{"formula": "tetragonal Ag3 F8 N1 O1", "sg": "P4/n, no. 85", "xc": "HSE06", "calculated Eg^dir [eV]": 1.52}
{"formula": "MgW6O12", "sg": "R3", "xc": "r²SCAN", "atomic volume [Å3/atom]": 12.8}
{"formula": "orthorhombic Cs5 P2 Sb1 Sn1", "sg": "Pnma, no. 62", "xc": "r2SCAN+rVV10", "density [g/cm³]": 4.38, "formation energy with respect to competing phases [meV per atom]": 16, "atomisation energy per atom [eV/atom]": 2.47}
{"formula": "Sc5MgOs4", "sg": "P4/m", "xc": "PBEsol", "density [g/cm³]": 9.89, "total DOS at the Fermi energy [per eV per atom]": 0.60}